First-principles data

| Compound | Space group | Case | Theory | Remark | Result | experimental value |
|---|---|---|---|---|---|---|
| GaAs | I-4m2 | Te substituting for As, under -3% of biaxial strain in the (001) plane, 1 in 16 | PBE+D3 | doubtful: it includes the strain energy of another functional's geometry | substitution energy E_sub 1.10 eV | - |
| zinc-blende GaN | F-43m | - | GFN1-xTB (tight binding) | - | bulk modulus K 98 GPa | GaN (hexagonal, P63mc): bulk modulus 188 GPa |